When Zn2Cd3SSe4 (space group Imm2, orthorhombic) is calculated with hybrid DFT (HSE06) (remark: without LO-TO splitting), the maximum zone-center phonon frequency (no LO-TO splitting) is 283 cm-1.

We ran PET-OMat-S+D3(BJ) (machine-learned potential) on Li2HfCl6 (space group R-3) (-3% uniaxial strain along [11-20], other dimensions held) (remark: without LO-TO splitting) and found that its maximum zone-center phonon frequency (no LO-TO splitting) is 344 cm-1.

We ran HSEsol on BaY4Ca (space group P4/mmm, tetragonal) (remark: without LO-TO splitting) and found that its maximum zone-center phonon frequency (no LO-TO splitting) is 165 cm-1.

When Nb4AsP3 (space group Pmm2, orthorhombic) (-1.5% (001) biaxial strain) is calculated with PET-MAD-S 1.6 (machine-learned potential) (remark: without LO-TO splitting), the maximum zone-center phonon frequency (no LO-TO splitting) is 370 cm-1.

When Sc2Mn2Ni3Ru (space group Fmmm, orthorhombic) is calculated with hybrid DFT (HSE06) (remark: without LO-TO splitting), the maximum zone-center phonon frequency (no LO-TO splitting) is 310 cm-1.

When ScAlN2 (space group R-3m, rhombohedral) is calculated with DFT (PBEsol) (remark: without LO-TO splitting), the maximum zone-center phonon frequency (no LO-TO splitting) is 739 cm-1.

When NiTi martensite (-1% strain applied along the [100] axis) is calculated with hybrid DFT (HSE06) (remark: without LO-TO splitting), the maximum zone-center phonon frequency (no LO-TO splitting) is 262 cm-1.

When ZrPdAg2 (space group I4/mmm, tetragonal) is calculated with DFT (r2SCAN) (remark: without LO-TO splitting), the maximum zone-center phonon frequency (no LO-TO splitting) is 193 cm-1.

When Ga5P2As2Sb (space group R3m, rhombohedral) (6 GPa) is calculated with GAM (remark: without LO-TO splitting), the maximum zone-center phonon frequency (no LO-TO splitting) is 385 cm-1.

We ran EAM (force field) on CoPdNi4 (space group P3m1, trigonal) (uniaxial ε_[11-20] = +2.4%, ε⊥ = 0) (remark: without LO-TO splitting) and found that its maximum zone-center phonon frequency (no LO-TO splitting) is 296 cm-1.

When Al8P7As (space group F-43m) is calculated with GFN1-xTB (tight binding) (remark: without LO-TO splitting), the maximum zone-center phonon frequency (no LO-TO splitting) is 376 cm-1.

When AgMnO2 (space group C2/m, monoclinic) (-2% (100) biaxial strain) is calculated with PET-OMat-S (machine-learned potential) (remark: not the ground state; without LO-TO splitting), the maximum zone-center phonon frequency (no LO-TO splitting) is 607 cm-1.

We ran PET-MAD-S 1.6 (machine-learned potential) on Cd2Mg3S2Te3 (space group R3m) (remark: without LO-TO splitting) and found that its maximum zone-center phonon frequency (no LO-TO splitting) is 315 cm-1.

We ran DFT (r2SCAN) on YPt2Al3 (space group P6/mmm, hexagonal) (remark: without LO-TO splitting) and found that its maximum zone-center phonon frequency (no LO-TO splitting) is 467 cm-1.

When Al3PAs2 (space group P6_3mc, hexagonal) (-3% strain applied along the [1-100] axis) is calculated with DFT (PBEsol) (remark: without LO-TO splitting), the maximum zone-center phonon frequency (no LO-TO splitting) is 451 cm-1.

When Ag2HfCl2Br4 (space group C2/m, monoclinic) is calculated with SevenNet-l3i5 (machine-learned potential) (remark: without LO-TO splitting), the maximum zone-center phonon frequency (no LO-TO splitting) is 282 cm-1.

When Cd3SnSe4 (space group I-42m) is calculated with HSEsol (remark: without LO-TO splitting), the maximum zone-center phonon frequency (no LO-TO splitting) is 181 cm-1.

When K3LuTa2O8 (space group P-3m1, trigonal) is calculated with SevenNet-0 (machine-learned potential) (remark: without LO-TO splitting), the maximum zone-center phonon frequency (no LO-TO splitting) is 891 cm-1.

We ran DFT (r2SCAN) on Sc4PAs3 (space group Cmmm, orthorhombic) (+1.5% strain applied along the [010] axis) (remark: without LO-TO splitting) and found that its maximum zone-center phonon frequency (no LO-TO splitting) is 296 cm-1.

We ran SevenNet-0 (machine-learned potential) on TaTi3CN3 (space group P-6m2, hexagonal) (remark: without LO-TO splitting) and found that its maximum zone-center phonon frequency (no LO-TO splitting) is 540 cm-1.

When Pd2Tl3 (space group P-3m1, trigonal) (-0.8% (10-10) biaxial strain) is calculated with hybrid DFT (HSE06) (remark: without LO-TO splitting), the maximum zone-center phonon frequency (no LO-TO splitting) is 153 cm-1.

We ran hybrid DFT (HSE06) on Ba2ScBiO6 (space group R-3, rhombohedral) (-1% (0001) biaxial strain) (remark: doubtful; without LO-TO splitting) and found that its maximum zone-center phonon frequency (no LO-TO splitting) is 748 cm-1.

When TiPtS3Se (space group P3m1, trigonal) (+1.6% (0001) biaxial strain, out-of-plane dimension fixed) is calculated with rVV10 (remark: without LO-TO splitting), the maximum zone-center phonon frequency (no LO-TO splitting) is 310 cm-1.

We ran PET-OMAD-S (machine-learned potential) on In4LaY (space group F-43m, cubic) (remark: without LO-TO splitting) and found that its maximum zone-center phonon frequency (no LO-TO splitting) is 203 cm-1.